Calculated properties

formula, space group, system, functional, remark, result
CoPt2Al4, R-3m, +2.4% biaxial strain in the (0001) plane, r²SCAN, -, mean atomic volume 15.0 Å³ per atom
Sc3MgGa2, P4/mmm, -, r²SCAN, -, density of states within about 0.2 eV of the Fermi energy 0.583 states/eV per atom
ordered MgAgGaSe0.5S2.5, P1, -, optPBE-vdW, -, mean atomic volume 23.3 Å³ per atom
Ta2Nb4Mo3W3, I4/mmm, -, vdW-DF2, doubtful: it includes the strain energy of another functional's geometry, formation energy per atom -0.05 eV per atom